crystal; symmetry; functional; remark; net magnetic moment [μB/atom]
Cr5Cu2Se8; R-3m, #166; r²SCAN+rVV10; -; 1.1
AlMoB MAB phase; -; r2SCAN; -; 0.0
LuOTe; I4/mmm, #139; PBE; -; 0.0
Cu3Cs6Cl10; C2, #5; r²SCAN+rVV10; -; 0.1
MnNiCa3O6; R-3c, #167; r2SCAN; the magnetic order is undecided; 0.1
Ba3(BO3)As; P63/mmc; r²SCAN+rVV10; -; 0.0
CuSrNa2F7; Cmmm, #65; r2SCAN; -; 0.0
TiK2As2; Ibam, #72; PBE; -; 0.0
ZnMnBr4; R-3m; r²SCAN+U+rVV10; the magnetic order is undecided; 0.8
Bi4Pt5Te2; P-3m1, #164; r²SCAN+rVV10; -; 0.0
SnPd2Th2; Cmmm, #65; PBEsol; -; 0.0
Sn6NiY2; Cmmm, #65; r2SCAN; -; 0.0
Rh2Ni4Hf5As6; P1, #1; r2SCAN; -; 0.0
GaCoY; Pnma, #62; r2SCAN; -; 0.0
orthorhombic barium cerium oxide; Pnma, #62; PBE; -; 0.0
Be3B11C2; Cm, #8; r2SCAN; -; 0.0
FeMnTh; Imma, #74; r2SCAN; -; 0.0
GaGe3O6; Pmn21, #31; r2SCAN; -; 0.0
FeSrF6; C2/m, #12; r²SCAN+U; -; 0.5
GeSiH6Br2; Pc, #7; r²SCAN+D4; -; 0.0
GaVSc2C2; P-6m2, #187; r2SCAN; -; 0.0
SrPt3Cu2; Cmmm; r2SCAN; -; 0.0
Li2NaF3; Cmc21, #36; HSE06; -; 0.0
TaHfLuO6; P-1, #2; r2SCAN; -; 0.0